Simulation summary

Crystal; Symmetry; System; Functional; Remark; Result
ligand substitution reaction [Cr(C3H4N2)(H2O)5]³⁺ + C3H4N2 → [Cr(C3H4N2)2(H2O)4]³⁺ + H2O in water; -; ligand, in any protonation state: imidazole; ωB97M-V/C-PCM//B3LYP-D4 with no outer waters; the same calculation in ωB97M-V/SMD missed its lab check; log10 of the stability constant at 25 °C 9.5
hafnium zirconate; Cmmm; copper replacing zirconium; DD-RSH-CAM; "a further charge may be stable; this method missed its lab check"; minimum stable charge state -3 e
amorphous mixed oxide of indium, gallium and zinc in the atomic proportions 1:4:1; -; "Zn atom (bonded to 5 O; 2.54 Å from the defect) at an O vacancy (charge 0; the missing O was bonded to 3 Ga and 1 Zn; nearest metals Ga at 1.4 Å, Ga at 1.8 Å, Ga at 2.4 Å, Zn at 2.5 Å and Ga at 3.7 Å)"; r2SCAN; "not checked against measurements; a learned potential made the glass; with the core hole its sign may differ"; "Zn 1s binding energy shift without final-state effects, relative to the Zn average in the defect-free film 0.46 eV; Zn 1s BE shift (initial state only, same atom, defective minus pristine) 0.15 eV"
amorphous indium-gallium oxide (1:5 In:Ga); -; "O atom (bonded to 1 In and 2 Ga; 3.04 Å from the defect) (the higher in coupling of 2 such) at an O vacancy holding one H (charge -1; as H on metal; the missing O was bonded to 1 In and 2 Ga; nearest metals Ga at 1.4 Å, Ga at 1.6 Å, In at 2.4 Å, Ga at 2.8 Å and Ga at 3.4 Å)"; r2SCAN; "such values missed their lab check; a learned potential made the glass; metals trap two of the electrons, and in HSE06 such forms are almost never as stable as charge +1"; "¹⁷O QCC (C_Q) 5.96 MHz; electric-field-gradient (EFG) asymmetry η 0.58"
antimonselite (diantimony triselenide); -; niobium replacing antimony, on the 4c site with 6 Se neighbours at a mean 2.95 Å; DD-RSH-CAM; this charge state isn't settled; "nearest-neighbour Nb–Se distance, charge state +2 2.57 Å; Nb displacement from the ideal lattice site, charge state +2 0.67 Å; nearest-neighbour Nb–Se distance, charge state +1 2.64 Å; Nb displacement from the ideal lattice site, charge state +1 0.44 Å; nearest-neighbour Nb–Se distance, charge state 0 2.67 Å; Nb displacement from the ideal lattice site, charge state 0 0.42 Å"
a single Mg adatom at an A step (with a square microfacet) of Al(111); -; -; transition-state theory on RPBE with r2SCAN+rVV10's prefactor; "the same calculation in r2SCAN+rVV10 missed its lab check on barriers; only a scale, as the barrier is under 3 kT"; "rate constant k(25 °C) per path for terrace hops 8e+11 s⁻¹; rate constant k(100 °C) per path for terrace hops 9.1e+11 s⁻¹; rate constant k(250 °C) per path for terrace hops 1e+12 s⁻¹; rate constant k(400 °C) per path for terrace hops 1.1e+12 s⁻¹"
gas-phase WOF4 + SiCl(CH3)3 ligand-exchange product complex before dissociation into WOClF3 and SiF(CH3)3; -; singlet; ωB97X-D3(BJ); -; "length of the W–F bond that is cleaved in the reaction 2.36 Å; Mayer bond order (MBO) of the W–F bond cleaved during the reaction 0.17; length of the Si–Cl bond that is cleaved in the reaction 4.14 Å; Mayer bond order (MBO) of the Si–Cl bond cleaved during the reaction 0.00; W-Cl internuclear distance for the bond formed in going from reactants to products 2.29 Å; Mayer bond order of the W–Cl bond formed in the reaction 1.09"
Mo(CH2CHCH2)Cp(CO)2 adsorbed on Mo(110) precovered with 4.6 O per nm²; -; 1.75 nm² cell; rev-vdW-DF2; "this method missed its lab check on clean surfaces; it may split as it lands"; weakening of adsorption relative to the clean surface (positive if weaker) 0.40 eV
MgO; Fm-3m; Pb on Mg's site, charge +1, spin 1/2, about Oh symmetry, nucleus: O with 5 Mg at 2.02 to 2.16 Å and 1 Pb at 2.24 Å, 2.24 Å from the atom with the most spin, mean of 6 alike; r2SCAN on HSE06 geometries; -; "eQV_zz/h at the ¹⁷O nucleus -1.65 MHz; Voronoi atomic spin population ρ 0.109 electrons"
bare rhodium (111) substrate; -; band of the Rh-O stretch of O bonded to Mo and Rh (one mode per cell) at the reacting site after the step MoO2Cl* → MoO2* + Cl* (earlier: MoO2Cl2 dissociates at its bond to Cl), 1.0 nm² cell; rev-vdW-DF2; "such values missed their lab check in r2SCAN+rVV10; the product may have lower forms"; harmonic wavenumber 337 cm⁻¹
alpha-Al2O3; R-3c; Hg on Al's site, net spin 1 μB at charge -2 and 0 μB at charge -3; DD-r2SCAN; such barriers missed their lab check, and real ones can be far lower; "classical electron-capture energy barrier from the crossing of the configuration-coordinate curves, initial charge -2 0.00 eV; Marcus barrier for conduction-band electron capture by the -2 charge state 0.00 eV"
InAl3As4; P-43m; interstitial Ru, an ordered alloy, in the growth that favours it most, with chemical potentials relative to the elements of -0.6 eV for Ru; r2SCAN with HSE06 band edges; "a lower state may be missing; not checked against measurements"; "formation energy at the VBM for charge state +2 1.62 eV; formation energy at the VBM for charge state +1 2.14 eV; formation energy at the VBM for charge state 0 3.03 eV; formation energy at the VBM for charge state -1 5.20 eV; formation energy at the VBM for charge state -2 6.97 eV; formation energy with the Fermi level at midgap 3.03 eV"